First-principles data

With r2SCAN, we obtain for BeHg<sub>4</sub>S<sub>3</sub>Te<sub>2</sub> in R3m, rhombohedral (remark: doubtful) a frequency of the lowest Γ-point optical mode (negative values denote imaginary frequencies) of -100.7 cm^-1.
Calculations on NaMgSbO<sub>4</sub> in I-4, tetragonal (at p = 20 GPa) with PET-OMat-S (machine-learned potential) yield a frequency of the lowest Γ-point optical mode (negative values denote imaginary frequencies) of 160.0 cm^-1.
With PBEsol, we obtain for Zn<sub>4</sub>IrCu in I4/mmm, tetragonal a frequency of the lowest Γ-point optical mode (negative values denote imaginary frequencies) of 50.63 cm^-1.
Calculations on RbBrF<sub>2</sub> in R-3m, rhombohedral (-2.25% biaxial strain in (0001), no Poisson relaxation) with HSE06 yield a frequency of the lowest Γ-point optical mode (negative values denote imaginary frequencies) of 74.90 cm^-1.
With PBEsol, we obtain for HfHgCu<sub>4</sub> in F-43m, cubic a frequency of the lowest Γ-point optical mode (negative values denote imaginary frequencies) of 107.7 cm^-1.
Calculations on SnZr<sub>2</sub>Se<sub>3</sub>S<sub>3</sub> in P1, triclinic with r²SCAN+D3(BJ) yield a frequency of the lowest Γ-point optical mode (negative values denote imaginary frequencies) of 48.81 cm^-1.
Calculations on Sr2Mn2OSe2F2 in I4/mmm (at 12 GPa) with PET-OMat-S (machine-learned potential) yield a frequency of the lowest Γ-point optical mode (negative values denote imaginary frequencies) of 89.02 cm^-1.
With r2SCAN, we obtain for CaCu<sub>2</sub>SiTe<sub>4</sub> in I-42m, tetragonal a frequency of the lowest Γ-point optical mode (negative values denote imaginary frequencies) of 28.45 cm^-1, an average high-frequency dielectric constant of 8.529 and an orientationally averaged refractive index in the long-wavelength limit of 2.920.
Calculations on AlGaTe<sub>3</sub> in Cc, monoclinic with LDA yield a frequency of the lowest Γ-point optical mode (negative values denote imaginary frequencies) of 31.41 cm^-1.
Calculations on CsTl<sub>2</sub>InCl<sub>6</sub> in R3, rhombohedral with HSE06 yield a frequency of the lowest Γ-point optical mode (negative values denote imaginary frequencies) of 28.02 cm^-1.
Calculations on CsKPdGe2 in #187 (+2% biaxial strain in the (10-10) plane) with r2SCAN yield a frequency of the lowest Γ-point optical mode (negative values denote imaginary frequencies) of 22.58 cm^-1.
Calculations on CaMn<sub>2</sub>P<sub>2</sub> in P-3m1, trigonal (under uniaxial strain of +1.5% in the [0001] direction) with r2SCAN yield a frequency of the lowest Γ-point optical mode (negative values denote imaginary frequencies) of 133.4 cm^-1.
Calculations on Ge<sub>3</sub>O<sub>4</sub> in P2<sub>1</sub>/c, monoclinic (under uniaxial strain of +1.5% in the [001] direction) with r²SCAN+rVV10 yield a frequency of the lowest Γ-point optical mode (negative values denote imaginary frequencies) of 107.8 cm^-1.
Calculations on TaNbCSe2 in P3m1 with HSE06+D3(BJ) yield a frequency of the lowest Γ-point optical mode (negative values denote imaginary frequencies) of 115.7 cm^-1.
Calculations on Ti2Rh in I4/mmm (-3% uniaxial strain along [001]) with rev-vdW-DF2 yield a frequency of the lowest Γ-point optical mode (negative values denote imaginary frequencies) of 174.9 cm^-1.
With PBEsol, we obtain for Cd<sub>6</sub>Te<sub>5</sub>Se in Cm, monoclinic ((010) biaxial strain, ε = +0.75%) a frequency of the lowest Γ-point optical mode (negative values denote imaginary frequencies) of 26.09 cm^-1.
Calculations on ScCuPb in F-43m, cubic with PBEsol yield a frequency of the lowest Γ-point optical mode (negative values denote imaginary frequencies) of 161.0 cm^-1.
Calculations on Ga<sub>3</sub>AlN<sub>3</sub>P in R3m, rhombohedral with PBEsol yield a frequency of the lowest Γ-point optical mode (negative values denote imaginary frequencies) of 149.7 cm^-1.
Calculations on MgInGa<sub>4</sub>S<sub>8</sub> in F-43m, cubic (under uniaxial strain of -1% in the [111] direction) with PBEsol yield a frequency of the lowest Γ-point optical mode (negative values denote imaginary frequencies) of 65.33 cm^-1.
Calculations on Sc2InGaO6 in P-3m1 (at 6 GPa) with PBEsol yield a frequency of the lowest Γ-point optical mode (negative values denote imaginary frequencies) of 71.78 cm^-1.
Calculations on TiMn2Ga in Fm-3m (on the lattice of WMn2Ga) with PBEsol yield a frequency of the lowest Γ-point optical mode (negative values denote imaginary frequencies) of 220.1 cm^-1.
With PBEsol, we obtain for Y<sub>6</sub>MoO<sub>12</sub> in R-3, rhombohedral a frequency of the lowest Γ-point optical mode (negative values denote imaginary frequencies) of 108.8 cm^-1, an average high-frequency dielectric constant of 4.917, an orientationally averaged refractive index in the long-wavelength limit of 2.217 and an optical birefringence (extraordinary minus ordinary) of -0.061.
With SevenNet-0 (machine-learned potential), we obtain for Ti<sub>2</sub>Pt<sub>2</sub>Ni<sub>2</sub>InAl in P-4m2, tetragonal (ε = +1% along [001], all other strain components zero) a frequency of the lowest Γ-point optical mode (negative values denote imaginary frequencies) of -52.37 cm^-1.
With r2SCAN, we obtain for delafossite PtCoO<sub>2</sub> a frequency of the lowest Γ-point optical mode (negative values denote imaginary frequencies) of 164.0 cm^-1.